Computed values

Within PBE, In2Sb2Se3Te3 (Imm2) (remark: doubtful: it includes the strain energy of another functional's geometry) is found to have a formation energy of -0.15 eV atom⁻¹. trigonal Sc2Ge2S5 (P-3m1) was studied in LDA, where its formation energy equals -1.30 eV atom⁻¹. Within optB88-vdW, a 2D slab of rhombohedral SnP2S6 (R3) (1 monolayer) (remark: doubtful: it includes the strain energy of another functional's geometry) is found to have a formation energy of -0.34 eV atom⁻¹. orthorhombic SnGe2SiO8 (Pmmm) was studied in PBEsol (remark: doubtful: it includes the strain energy of another functional's geometry), where its formation energy equals -1.90 eV atom⁻¹. A sheet of Si3GeC4 was studied in revTPSS (remark: doubtful: it includes the strain energy of another functional's geometry), where its formation energy equals 0.34 eV atom⁻¹. hexagonal CaCu5 (P6/mmm) was studied in revPBE, where its formation energy equals -0.11 eV atom⁻¹. orthorhombic Na3TaNb2O9 (Amm2) was studied in PBE, where its formation energy equals -2.57 eV atom⁻¹. trigonal CdGeI6 (P312) was studied in PBE+D3(BJ), where its formation energy equals -0.60 eV atom⁻¹. trigonal HfZrVN3 (P3m1) was studied in r2SCAN (remark: doubtful: it includes the strain energy of another functional's geometry), where its formation energy equals -1.61 eV atom⁻¹. trigonal magnesium germanium nitride (P3m1) was studied in PBE (remark: doubtful: it includes the strain energy of another functional's geometry), where its formation energy equals -0.37 eV atom⁻¹. monoclinic Au4N3F3 (C2) was studied in r2SCAN (remark: doubtful: it includes the strain energy of another functional's geometry), where its formation energy equals 0.34 eV atom⁻¹. Within PBEsol, triclinic TaVTe5Se3 (P1) (remark: doubtful: it includes the strain energy of another functional's geometry) is found to have a formation energy of -0.32 eV atom⁻¹. rhombohedral InGa3S6 (R3) was studied in PET-OMat-S (machine-learned potential), where its formation energy equals -0.48 eV atom⁻¹. orthorhombic TiCoSi4 (Amm2) was studied in r²SCAN+rVV10 (remark: doubtful: it includes the strain energy of another functional's geometry), where its formation energy equals -0.22 eV atom⁻¹. Within MACE-MPA-0 (machine-learned potential), rhombohedral In3AlO6 (R3) is found to have a formation energy of -2.04 eV atom⁻¹. rhombohedral CdSnTe3 (R3m) was studied in PBE, where its formation energy equals -0.17 eV atom⁻¹.